Al1 In2 N4 Sc1 (#10) was studied in AM05 (remark: doubtful: it includes the strain energy of another functional's geometry), where its formation energy equals -0.7 eV per atom.
Ag1 As1 Cu2 S4 (#31) was studied in GGA-PBEsol (remark: without LO-TO splitting), where its highest zone-center phonon equals 357 cm⁻¹.
PdSeO4 (C2/c) (+1.2% uniaxial strain along [100]) was studied in GGA-PBEsol, where its longest distance from O to its first shell of neighbours equals 1.684 Å and its mean transverse strain equals -0.712 %.
F2 Sr2 Te2 Zn1 (#115) was studied in HSE, where its lowest optical phonon at the zone centre (negative if imaginary) equals 62.00 cm⁻¹.
RaSrSTe (R3m) was studied in r²SCAN, where its volume equals 37 Å³ per atom.
As measured, Cu2ZnSnSe4 (tetragonal, I-4) at ambient pressure has a band gap of 1.0 eV. kesterite CZTSe (under an applied pressure of 3 GPa) was studied in HSE, where its theoretical band gap equals 0.9 eV.
In experiments on SnS (Pnma), the band gap is 1.1 eV (orthorhombic, approximate). Within GGA-PBEsol, herzenbergite (tin monosulfide) (remark: doubtful: it relaxed to a cell whose proportions differ from the given one's by over 8%) is found to have a theoretical band gap of 0.6 eV.
In1 Rb2 S4 Sc1 (#164) was studied in GGA-PBEsol, where its static dielectric constant equals 14.
ScAl2N3 (I-4m2) (-2.25% uniaxial strain along [100]) was studied in RS-DDH, where its theoretical band gap equals 3.8 eV.
Al3 Co1 Ru2 (#164) was studied in SevenNet-l3i5 (machine-learned potential), where its formation energy equals -0.7 eV per atom.
Cd2 Mg2 S1 Se3 (#25) was studied in PET-OMat-S (machine-learned potential), where its formation energy equals -0.9 eV per atom.
Within r²SCAN, Ag1 In1 O8 Se2 (#12) is found to have a formation energy of -0.9 eV per atom.
Fe9 Ge1 (#12) was studied in r²SCAN, where its lowest optical phonon at the zone centre (negative if imaginary) equals 129.2 cm⁻¹.
Within r²SCAN, Ba1 Mg2 S2 Se1 (#71) (+3% strain along the [001] axis, no transverse cell relaxation) (remark: without LO-TO splitting) is found to have a highest zone-center phonon of 284 cm⁻¹.
Within GGA-PBEsol, Cd3 Hg1 Se4 (#215) (remark: without LO-TO splitting) is found to have a highest zone-center phonon of 182 cm⁻¹.
Within PBEsol+D3(BJ)-ATM, Ba1 N4 Sn2 Sr1 (#82) is found to have a volume of 17 Å³ per atom.